First-principles data

Q: What does r2SCAN+rVV10 give for a surface N atom (bonded to 5 Ti, and to Al of the adsorbate; 0.2 Å above the adsorbate-free surface's top heavy atom) beside intact adsorbed AlMeCl2 on bare TiN(100) (coverage 0.86 per nm²)?
A: The minimum bond distance r_min(N–Ti) is 2.21 Å, the longest N–Ti bond length is 2.25 Å and the d(N–Al_ads) is 1.89 Å.